Simulation summary

Q: What does PBE+D3(BJ) give for ordered In0.25Ga0.75Te (P3m1)?
A: The elastic stiffness constant C33 is 32.95 GPa, the elastic stiffness constant C44 is 12.34 GPa and the ν (Hill average) is 0.234.

Task: estimate the PBEsol result for ordered NiGe0.5Si0.5 (P2_1/m) (ε_biax = -2.4% in the (001) plane).
Answer: lattice parameter a 5.103 Å, cell length b 3.290 Å, unit-cell parameter c 5.818 Å, density ρ 7.416 g/cm^3, average nearest-neighbor distance 2.276 Å and d_min(Si–first shell) 2.247 Å